Calculated properties

When MoTi3NiSi7 [Pmm2, #25] is calculated with optPBE-vdW, the volume is 16 Å³/atom.